First-principles data

At the HSEsol level, hexagonal AsSe3Ti3 (space group P63/m, no. 176) shows a DOS near EF (about ±0.4 eV) of 0.495 states/eV per atom.
At the HSE level, neutral Te on the Bi site (8-fold site) in monoclinic BiO4Te (space group Cc, no. 9) (calculated in a cell of 24 atoms) shows a theoretical largest energy gap near the Fermi level of 1.971 eV and a theoretical highest occupied to lowest unoccupied eigenvalue gap of 0.000 eV.
At the r²SCAN level, the (11-20) surface of Co4NiCu2 (space group R-3m) (4.9 Å film) shows a magnetic moment per atom of 1.14 Bohr magnetons per atom.
At the r²SCAN level, a neutral vacant P site (site 6 of 7) in trigonal AsGa8P7 (space group P3m1, no. 156) (calculated in a cell of 48 atoms) shows a total magnetization of the cell of 1 μB and a maximum site-projected spin moment of 0.125 μB.
According to HSE12s, the (11-20) surface of FePt2Au (space group R-3m) (4.1 Å film) has a work function φ of 4.62 eV.
At the DSH level, a Sr-for-Ba substitution in melilite-type Ba2CoO7Si2 (25% Sr doping) shows a theoretical largest energy gap near the Fermi level of 6.910 eV, a theoretical highest occupied to lowest unoccupied eigenvalue gap of 6.910 eV, a total magnetization of the cell of 6 μB and a maximum site-projected spin moment of 2.741 μB.
According to GGA-PBEsol, an Au-for-Cu substitution in tetragonal Ca2CuGa4Pt3 (space group P-4m2, no. 115) (substituted fraction x = 1/4) has a substitutional energy of -0.53 eV.
At the r2SCAN+D4 level, a (11-20)-oriented surface of rhombohedral AuBrCa2O2 (space group R-3m, no. 166) (9.4 Å thick) shows an ionization potential (IP) of 4.30 eV.
At the LDA (VWN) level, the (111) surface of Y3Al (space group Pm-3m) (10.9 Å film) (remark: doubtful: it includes the strain energy of another functional's geometry) shows a surface formation energy of 1.18 J m⁻².
According to HSE, a (101)-oriented surface of tetragonal F8Fe2Mn (space group I-42m, no. 121) (4.3 Å thick) (remark: not the ground state) has a theoretical E_gap of 3.04 eV.
At the r²SCAN level, In substituting for Ag in LaAg2Al2 (space group I4/mmm) (25% In) shows a DOS near EF (about ±0.4 eV) of 0.423 states/eV per atom.
According to r2SCAN+rVV10, a Cu-for-Ta substitution in A15 AuTa3 (space group Pm-3n, no. 223) (substituted fraction x = 1/24) has a DOS near EF (about ±0.4 eV) of 0.916 states/eV per atom.
According to HSE, a neutral P-on-Cu antisite in ScCu4P2 (space group P42/mnm) (28-atom cell) has a DOS near EF (about ±0.4 eV) of 0.180 states/eV per atom.
According to GGA-PBEsol, the (110) surface of ZrTi2Fe3 (space group P4/mmm) (4.2 Å film) has a mean NN distance of 2.367 Å, a distance between the top and bottom atomic planes of the slab of 2.500 Å and a minimum interatomic distance of 2.319 Å.
At the r²SCAN level, Zr substituting for Ca in CaIr2Sn2 (space group Cmme) (1 in 6) shows a substitutional energy of 0.85 eV.
According to LDA, the (10-10) surface of SnGe (space group P63mc) (3.7 Å film, hydrogen-capped) has an ionization potential (IP) of 4.96 eV.